Simulation summary

## ordered Ge$_{0.375}$Si$_{0.625}$ (space group No. 38), +4.5% (001) biaxial strain
CHGNet 0.3.0 (machine-learned potential) results
minimum optical phonon frequency ω$_{min}$ at the Γ point (imaginary modes negative): 63.88 cm-1

## NbS$_{2}$ (space group No. 194), at p = 8 GPa
PBE+D3(BJ) results
electronic density of states near the Fermi level (within about 0.2 eV): 0.831 states/eV per atom

## NbSiC2 (space group P63mc)
PBEsol results
elastic tensor component C$_{33}$: 392.8 GPa
elastic tensor component C$_{44}$: 40.99 GPa

## aluminum chloride (AlCl3) (space group C2/m), -0.75% biaxial strain in the (001) plane
HSE06@PBE results
calculated band gap: 6.60 eV

## AsCdK$_{4}$P (space group No. 160)
PET-OMat-S+D3(BJ) (machine-learned potential) results
remark: without LO-TO splitting
highest Γ-point phonon frequency: 328 cm-1

## Fe$_{3}$Mn$_{2}$ (space group No. 69), -1.2% [010] uniaxial strain
PBEsol results
distance from manganese to the furthest atom in its first coordination sphere: 2.429 angstrom
mean lateral strain ε$_{lat}$: 0.393 %

## NbO$_{4}$Y (space group No. 65)
PBEsol results
a: 6.891 angstrom
lattice parameter b: 7.091 angstrom
length of lattice vector c: 3.215 angstrom
density ρ: 5.196 g cm⁻³
mean distance to the closest neighbouring atom: 2.018 angstrom
min. O–1NN distance: 1.938 angstrom
measured: NbO4Y (C2/c): density = 5.52 g/cm³

## SnGeBi4Te8, sheet
r2SCAN results
remark: doubtful
conduction band minimum below the vacuum level: 4.99 eV

## ordered Nb$_{0.5}$Ta$_{0.5}$Al$_{3}$ (space group No. 65)
PBEsol results
Debye temperature (elastic): 573.1 K

## ordered Ta$_{0.4}$Nb$_{0.6}$N (space group No. 187), -1.5% (0001) biaxial strain
PET-OMat-S (machine-learned potential) results
volume: 10.8 Å³ per atom

## zeta′-Au$_{5}$Sn, -0.75% (0001) biaxial strain
PBEsol results
electronic density of states near the Fermi level (within about 0.2 eV): 0.244 states/eV per atom

## ordered In$_{0.75}$Ga$_{0.25}$S (space group No. 65), lattice fixed to that of In$_{3}$GaSe$_{4}$
r2SCAN results
remark: without LO-TO splitting
highest Γ-point phonon frequency: 218 cm-1

## ordered Pt$_{2}$Ge$_{0.5}$Si$_{0.5}$ (space group No. 12)
optB86b-vdW results
volume: 16.2 Å³ per atom

## CuPt-ordered In$_{0.5}$Ga$_{0.5}$Sb, -2.4% (0001) biaxial strain
PET-OMat-S (machine-learned potential) results
volume: 32.1 Å³ per atom

## SeTeW, nanosheet
PBEsol results
calculated band gap: 1.47 eV

## Ga$_{2}$InP$_{3}$ (space group No. 119), +1.5% (110) biaxial strain
RPBE results
calculated band gap: 1.21 eV

## AuHgSn$_{8}$ (space group No. 21), +0.8% [100] uniaxial strain
PET-MAD-S 1.6 (machine-learned potential) results
strain energy E$_{s}$: 0.203 meV per atom
uniaxial stress (+ tensile, − compressive): 0.310 GPa

## CrCs$_{4}$F$_{12}$Pt (space group No. 166)
PBEsol results
remark: doubtful: it includes the strain energy of another functional's geometry
E$_{form}$: -2.49 eV/atom

## In$_{6}$SSe$_{5}$, nanosheet, -2.4% in-plane biaxial strain
LDA results
strain energy E$_{s}$: 9.593 meV per atom
average in-plane stress (tensile positive): -1.992 N/m

## HgSeSnTe (space group No. 25), +3% [010] uniaxial strain
PBE+D3(BJ) results
volume: 27.9 Å³ per atom

## SSeSn, nanosheet
PBEsol results
calculated band gap: 0.90 eV

## MgZnSSe (space group P3m1)
PBE results
volume: 23.4 Å³ per atom

## GaGeSbTe$_{4}$ (space group No. 119)
PET-OMat-S (machine-learned potential) results
minimum optical phonon frequency ω$_{min}$ at the Γ point (imaginary modes negative): -77.16 cm-1

## BrCsI$_{2}$Pb (space group No. 47), Pmmm prior to relaxation
PBE0@PBE results
calculated band gap: 3.52 eV

## ordered Sr$_{0.5}$Ca$_{0.5}$F$_{2}$ (space group No. 166), -1.5% (0001) biaxial strain
PBEsol results
minimum optical phonon frequency ω$_{min}$ at the Γ point (imaginary modes negative): 117.4 cm-1

## ordered Sn$_{0.5}$Ge$_{0.5}$ (space group No. 186)
LDA results
electronic density of states near the Fermi level (within about 0.2 eV): 0.047 states/eV per atom

## Al$_{3}$As$_{2}$P (space group No. 36), +3% [010] uniaxial strain
GW (G0W0 from PBE) results
calculated min. direct gap: 2.456 eV

## GaN$_{3}$Sc$_{2}$ (space group No. 164), -2.25% (0001) biaxial strain
HSE06 results
calculated band gap: 1.85 eV

## As$_{2}$GePb (space group No. 156)
PBE results
remark: doubtful: it includes the strain energy of another functional's geometry
E$_{form}$: 0.06 eV/atom

## ordered Sr$_{0.5}$Ca$_{0.5}$ZrO$_{3}$ (space group No. 123)
r2SCAN results
E$_{form}$: -3.47 eV/atom

## Nb$_{5}$S$_{8}$, nanosheet, +0.8% in-plane biaxial strain
PBE results
WF: 5.95 eV

## Hf$_{2}$S$_{4}$Se$_{2}$Zr (space group No. 156)
r2SCAN+rVV10 results
calculated min. direct gap: 1.504 eV